Computed values

[DFT (r2SCAN)] Al3Ta (I4/mmm), interstitial Ta, D022 structure (remark: not checked against measurements; its lowest form is Ta on Al's site plus Al interstitial): migration volume in the basal plane = 5.6 Å³, effective attempt frequency from the Vineyard formula, within the basal plane = 7.9 THz, absolute value of the imaginary vibrational frequency at the transition state for diffusion within the basal plane = 2.1 THz
[DFT (r2SCAN)] AlCu3 (Pmmn, orthorhombic), Al_Cu-V_Cu pair, a < b setting (remark: not checked against measurements; a lower path may exist): pressure derivative of the migration enthalpy, ∂H_m/∂p, for hops along c = 2.7 Å³, Vineyard prefactor of the jump rate, c-axis hop = 5.2 THz, unstable-mode frequency (magnitude) at the saddle point for diffusion along [001] = 2.6 THz
[DFT (r2SCAN)] Al3Zr (Pm-3m), Zr on Al's site paired with one Al vacancy (remark: not checked against measurements): migration volume = 2.8 Å³, Vineyard attempt frequency = 3.8 THz, modulus of the transition state's imaginary vibrational frequency = 4.2 THz
[DFT (r2SCAN)] Al3Ti (I4/mmm), interstitial Al, D022 structure (remark: not checked against measurements): migration volume in the basal plane = 3.2 Å³, effective attempt frequency from the Vineyard formula, within the basal plane = 3.9 THz, absolute value of the imaginary vibrational frequency at the transition state for diffusion within the basal plane = 3.8 THz
[DFT (r2SCAN)] AlHf (Cmcm, orthorhombic), native aluminum interstitial (Al_i) (remark: not checked against measurements): activation volume for migration along the a axis = -1.7 Å³, Vineyard prefactor for migration along a = 13 THz, magnitude of the imaginary frequency at the saddle point for migration along a = 1.5 THz
[DFT (r2SCAN)] HfSi2 (Cmcm, orthorhombic), native silicon interstitial (Si_i) (remark: not checked against measurements): activation volume for migration along the a axis = 3.4 Å³, Vineyard prefactor for migration along a = 3.3 THz, magnitude of the imaginary frequency at the saddle point for migration along a = 4.1 THz
[DFT (r2SCAN)] Al3Zr4 (P6/mmm, hexagonal), native aluminum interstitial (Al_i) (remark: not checked against measurements; a lower path may exist): pressure derivative of the migration enthalpy, ∂H_m/∂p, for hops along c = 1.5 Å³, Vineyard prefactor of the jump rate, c-axis hop = 26 THz, unstable-mode frequency (magnitude) at the saddle point for diffusion along [001] = 2.9 THz
[DFT (r2SCAN)] CaAl4 (I4/mmm, tetragonal), native aluminum interstitial (Al_i) (remark: not checked against measurements): pressure derivative of the migration enthalpy, ∂H_m/∂p, for hops along c = 2.1 Å³, Vineyard prefactor of the jump rate, c-axis hop = 8.0 THz, unstable-mode frequency (magnitude) at the saddle point for diffusion along [001] = 1.8 THz
[DFT (r2SCAN)] CaSi (Cmcm, orthorhombic), Ca_Si-V_Si pair (remark: not checked against measurements; uses lower magnetic states in which it wasn't relaxed): pressure derivative of the migration enthalpy, ∂H_m/∂p, for hops along c = 6.6 Å³, Vineyard prefactor of the jump rate, c-axis hop = 40 THz, unstable-mode frequency (magnitude) at the saddle point for diffusion along [001] = 4.9 THz
[DFT (r2SCAN)] ScSi (Cmcm, orthorhombic), scandium vacancy (VSc) (remark: not checked against measurements): pressure derivative of the migration enthalpy, ∂H_m/∂p, for hops along c = 5.8 Å³, Vineyard prefactor of the jump rate, c-axis hop = 16 THz, unstable-mode frequency (magnitude) at the saddle point for diffusion along [001] = 3.9 THz
[DFT (r2SCAN)] TiSi2 (Cmcm, orthorhombic), native titanium interstitial (Ti_i) (remark: not checked against measurements; its lowest form is Ti on Si's site plus Si interstitial; a lower path may exist; uses lower magnetic states in which it wasn't relaxed): activation volume for migration along the a axis = 3.7 Å³, Vineyard prefactor for migration along a = 19 THz, magnitude of the imaginary frequency at the saddle point for migration along a = 4.4 THz
[DFT (r2SCAN)] Al3Pt2 (P-3m1, trigonal), V_PtV_Al (remark: not checked against measurements; a lower path may exist): pressure derivative of the migration enthalpy, ∂H_m/∂p, for hops along c = -7.1 Å³, unstable-mode frequency (magnitude) at the saddle point for diffusion along [001] = 1.5 THz